{"compound": "amorphous oxide of Ga and Zn in the atomic ratio 1:5", "system": "Zn atom (bonded to 4 O; 3.09 Å from the defect) at interstitial H (charge -1; as a hydroxyl; nearest metals Zn at 2.4 Å, Ga at 2.4 Å, Zn at 2.5 Å, Zn at 2.7 Å and Zn at 2.7 Å)", "method": "r2SCAN", "remark": "not checked against measurements; a learned potential made the glass; metals trap two of the electrons, and in HSE06 such forms are almost never as stable as charge +1; includes a lasting rearrangement of the glass; without the cell's charged background, about 0.2 eV higher per unit of positive charge; with the core hole its sign may differ", "initial-state Zn 1s core-level shift (CLS) from the mean Zn binding energy in the defect-free film [eV]": 0.37, "initial-state Zn 1s core-level binding energy shift relative to the same atom in the defect-free structure [eV]": -0.04}